Calculated properties

[HSE06] a-Al3NO3, V_N defect, mean over sites, Fermi level at the valence band's top, against N2 molecules (remark: this method failed its lab check in oxides; a learned potential made the glass): formation energy of the +3 charge state = -4.98 eV
[r2SCAN with spin–orbit coupling] CrIn2ZnO6 (P1): μ_orb of Cr (spins ∥ [1 −0.95 0.15]) = -0.038 Bohr magnetons, μ_orb of Cr (spins ∥ [0.77 1 0.66]) = -0.034 Bohr magnetons
[r2SCAN] PtGe (platinum monogermanide) (P6_3/mmc): main component Vzz of the EFG tensor at Pt = -14.5 ×10²¹ V/m², asymmetry parameter of the electric field gradient at Pt = 0.00
[r2SCAN+rVV10] CuPd(110) on top of AlPO4(10−12) (remark: this method failed a lab check: a work of adhesion's change between two substrates): W_sep = 0.69 J m⁻², W_adh (upper limit 2 × metal surface energy) = 0.69 J m⁻², wetting angle θ = 130 °
[GW (G0W0 from r2SCAN)] HfLa2O5 (C2/c): computed smallest direct gap = 5.29 eV, computed band gap in the presence of spin-orbit coupling = 5.25 eV, computed smallest same-k valence-to-conduction gap with SOC = 5.28 eV
[r2SCAN] Sc4CoNi2Pd (R-3m): Néel transition temperature = 365 K, T_MFA = 405 K, Weiss temperature θW = -41 K, magnon bandwidth = 221 meV
[DD-RSH-CAM] IrP2 (iridium diphosphide) (P2_1/c), V_P defect, site 4e at 0.34 0.62 0.13 (remark: further charges may be stable): (+/0) donor level above the valence band = 0.42 eV, (+/0) donor level below the conduction band = 0.52 eV
[r2SCAN] In2IrRhMg4 (P-6m2), recoil-free γ-ray resonance absorption by iridium-193: iridium quadrupole splitting Δ = 0.94 mm/s, main component Vzz of the EFG tensor at Ir = 6.11 ×10²¹ V/m², asymmetry parameter of the electric field gradient at Ir = 0.00